Simulation summary

AuPtEr₂ in #26 / r2SCAN (remark: 4f moments left out) / net magnetic moment 0.0 μB per atom
Nd₅Sb₃ in #193 / r2SCAN+rVV10 (remark: 4f moments left out) / net magnetic moment 0.0 μB per atom
MgNa₄Si₂Se₆ in #5 / r2SCAN / net magnetic moment 0.0 μB per atom
InPd₅Te in #123 / r2SCAN / net magnetic moment 0.0 μB per atom
NdBi2O4Cl in P4/mmm / r2SCAN+rVV10 (remark: 4f moments left out) / net magnetic moment 0.0 μB per atom
Ga₂BaO₃S in #44 / HSE06 / net magnetic moment 0.0 μB per atom
CaGe₂O₃ in #62 / r2SCAN / net magnetic moment 0.0 μB per atom
Ni₄Fe₅ in #139 / r2SCAN / net magnetic moment 1.9 μB per atom
V3Re2Ge in P63/mmc / r2SCAN / net magnetic moment 0.0 μB per atom
VCsTeO₆ in #74 / r2SCAN / net magnetic moment 0.0 μB per atom
Fe₁₃Si₃ in #221 / r2SCAN / net magnetic moment 1.9 μB per atom
NbZnO₃F in #11 / r2SCAN+U / net magnetic moment 0.0 μB per atom
LaRu2P2 in I4/mmm / r2SCAN / net magnetic moment 0.0 μB per atom
AlMo₅V₆ in #71 / r2SCAN / net magnetic moment 0.0 μB per atom
In₃ZnTi₄ in #123 / r2SCAN / net magnetic moment 0.0 μB per atom
Zr₈ZnN₄ in #87 / r2SCAN / net magnetic moment 0.0 μB per atom
InPt₂Se₃ in #164 / vdW-DF3-opt2 / net magnetic moment 0.0 μB per atom
Cd4Ga2O7 in P63/mmc / r2SCAN / net magnetic moment 0.0 μB per atom
La₃B₂N₄ in #71 / r2SCAN+rVV10 / net magnetic moment 0.0 μB per atom
TiGe₂O₆ in #136 / r2SCAN+U / net magnetic moment 0.0 μB per atom
PdScP in #62 / r2SCAN / net magnetic moment 0.0 μB per atom
V₂ZnSrO₇ in #14 / r2SCAN+U / net magnetic moment 0.0 μB per atom
SnHfO₄ in #13 / r2SCAN / net magnetic moment 0.0 μB per atom
Ga₇Cu₂Ru in #128 / r2SCAN / net magnetic moment 0.0 μB per atom